Calculated properties

When Sn substituting for Al (Sn_Al) (site 2 of 2) in D022 VAl3 (1 out of 27) is calculated with LDA (remark: doubtful: it includes the strain energy of another functional's geometry), the substitutional energy is 1.15 eV.

We ran r²SCAN on the (010) surface of MnFe4 (Fmmm) (5.9 Å film) (remark: doubtful: it includes the strain energy of another functional's geometry) and found that its surface energy γ is 2.41 J/m^2.

When P substituting for Si (site 5 of 6) in Sn2Ge2Si3 (P1) (1 in 12) is calculated with HSE06 (remark: doubtful: it includes the strain energy of another functional's geometry), the substitutional energy is 0.44 eV.

When the (010) surface of NbW3Mo (Fmm2) (6.7 Å film) is calculated with r2SCAN+SOC (remark: doubtful: it includes the strain energy of another functional's geometry), the surface energy γ is 3.31 J/m^2.

We ran PBEsol on BaGa2O4 (P6322) and found that its ε∞ (isotropic average) is 3.499, its isotropically averaged refractive index n(λ → ∞) is 1.871 and its signed birefringence (nε − nω) is -0.017.

We ran r²SCAN on a neutral Zr-on-In antisite defect (Zr_In) in Zr4InSiC2 (P-6m2) (supercell of 32 atoms) and found that its average outward breathing displacement of the defect's nearest neighbours is 0.004 Å and its largest displacement of a host atom is 0.056 Å.

When a neutral Au vacancy (11-fold site) in Au4AgCu2 (Pbam) (28-atom cell, from the pure elements) is calculated with MACE-MPA-0 (machine-learned potential), the defect formation enthalpy ΔHf is 0.95 eV.

When a 2D form of YPSe4 (P-1) (number of layers: 1) is calculated with r2SCAN+D3(BJ), the theoretical electronic band gap is 1.83 eV.

We ran HISS+SOC on Ti4TaMo3C6 (P1) (remark: doubtful: it includes the strain energy of another functional's geometry) and found that its alloy formation enthalpy from the C2/m parent compounds Ti2Ta2C3 and Ti2Mo2C3 is -0.283 meV/atom.

When a neutral S-on-Se antisite defect (S_Se) (site 2 of 3) in Hf2Ta2S5Se3 (P3m1) (supercell of 36 atoms) is calculated with r2SCAN+D3(BJ), the average outward breathing displacement of the defect's nearest neighbours is -0.030 Å and the largest displacement of a host atom is 0.032 Å.

We ran r²SCAN on a neutral P-on-In antisite defect (P_In) in Pt4InP (P4/mmm) (vs. pure elements, 24 atoms/cell) and found that its defect formation enthalpy ΔHf is 1.43 eV.

When a neutral Pd vacancy (V_Pd) in K2PdF4 (P4/mmm) (supercell of 28 atoms) is calculated with DD-PBE0, the theoretical electronic gap between occupied and empty levels is 2.115 eV, the net μ_spin per cell is 2 μ_B and the maximum spin magnetic moment on a single atom is 0.523 μ_B.